Simulation summary

crystal; case; method; remark; activation barrier from the separately adsorbed reactants [eV]
ε-TaN(10-11) surface reaction TaCl5(ad) + H(ad) → TaCl4(ad) + HCl(ad) (N termination); -; RPBE//rev-vdW-DF2; "a much lower path may exist; probably too high; only an estimate, as no saddle converged; a reactant or product has no intact minimum"; 2.08
the reaction H2O* + F* → HF* + OH* on Al-terminated θ-CuAl2(001); -; r2SCAN+rVV10//rev-vdW-DF2; "the same calculation in rev-vdW-DF2 missed its lab check; a lower minimum lies just before the saddle"; 0.54
step in which adsorbed MoO(CH3)Cl3 and adsorbed H react to give adsorbed MoOCl3 and adsorbed CH4 on Mo(111); -; optB88-vdW//rev-vdW-DF2; "the same calculation in rev-vdW-DF2 missed its lab check; only an estimate, as no saddle converged; a reactant or product has no intact minimum; further bonds break past the saddle"; 0.45
Al(CH3)2Cl2 + Rh(CO)2 → Rh(CH3)(CO)2 + Al(CH3)Cl2 reaction with all species adsorbed on Al/Rh-terminated RhAl(110); -; r2SCAN+rVV10//rev-vdW-DF2; "the same calculation in rev-vdW-DF2 missed its lab check; the saddle is only one stage's, and another may be higher; DFT didn't follow the whole path; the saddle is mainly another motion than the bond's breaking"; 0.77
the reaction H2* + Cl* → HCl* + H* on Si-terminated PtSi(011) (axes b < a < c); -; RPBE//rev-vdW-DF2; -; 1.23
reaction Ru(cymene)(chd)* + O* → Ru(cyclo[C(CH(CH2)(CH3))CHCHC(CH3)CHCH])(chd)* + OH* on Ru(10-15); chd: 1,3-cyclohexadiene, cymene: p-cymene; r2SCAN+rVV10//rev-vdW-DF2; "the same calculation in rev-vdW-DF2 missed its lab check; close to its periodic image, so may depend on the cell's size; the barrier may be far too high, as the path may not begin at the reactant's lowest pose"; 2.07
step in which adsorbed CH2CHC and adsorbed O react to give adsorbed CHCHC and adsorbed OH on Rh(111); -; rev-vdW-DF2; this method missed its lab check; 1.34
TiF* + H* → Ti* + HF* on Al3Ti (110), Al-terminated surface; -; r2SCAN+rVV10//rev-vdW-DF2; "the same calculation in rev-vdW-DF2 missed its lab check; a lower minimum lies just before the saddle"; 2.47
step in which adsorbed CH3CH2OH and adsorbed O react to give adsorbed CH3CH2O and adsorbed OH on W(110); -; r2SCAN+rVV10//rev-vdW-DF2; "the same calculation in rev-vdW-DF2 missed its lab check; a lower minimum lies just before the saddle"; 0.25
the reaction Mo((CH3)3CNH)((CH3)3CN)(NH2)* + H* → Mo((CH3)3CN)(NH2)* + (CH3)3CNH2* on Mo/N-terminated β-Mo2N(001); -; RPBE//rev-vdW-DF2; "the program warned about an electronic state; the saddle is only one stage's, and another may be higher; DFT didn't follow the whole path"; 1.83
step in which adsorbed CH2CH and adsorbed O react to give adsorbed CH2C and adsorbed OH on Ni(111); -; rev-vdW-DF2; this method missed its lab check; 1.08
migration of one CH3CH(CH2)CH3 group from surface-bound Al(CH3CH(CH2)CH3)3Cl to surface-bound RuCl3 to produce Al(CH3CH(CH2)CH3)2Cl* and Ru(CH3CH(CH2)CH3)Cl3* on the Al-terminated RuAl(100) slab; -; r2SCAN+rVV10//rev-vdW-DF2; "the same calculation in rev-vdW-DF2 missed its lab check; a bond is so stretched that an adsorbate may be little more than its pieces; the barrier may be far too high, as the path may not begin at the reactant's lowest pose; only an estimate, as no saddle converged"; 0.77
reaction of adsorbed H2O with adsorbed Cl to form adsorbed HCl and adsorbed OH on the Si-terminated (10-12) facet of TaSi2; -; RPBE//rev-vdW-DF2; -; 0.44
*AlH(CH3)2 + *TaCl5 → *AlH(CH3)2Cl + *TaCl4 on Al-terminated Al3Ta(110); -; optB88-vdW//rev-vdW-DF2; the same calculation in rev-vdW-DF2 missed its lab check; 0.44
reaction Ir(Me-amd)(CO)2* + H* → Ir(CO)2* + HMe-amd* on Ir(111); HMe-amd: N,N'-dimethylacetamidine, Me-amd: N,N'-dimethylacetamidinate; rev-vdW-DF2; "this method missed its lab check; DFT didn't follow the whole path"; 1.06
the reaction Al(CH3CH(CH2)CH3)3Br* + TiBr3* → Al(CH3CH(CH2)CH3)2Br* + Ti(CH3CH(CH2)CH3)Br3* on Al-terminated γ-TiAl(110); -; rev-vdW-DF2; this method missed its lab check; 0.72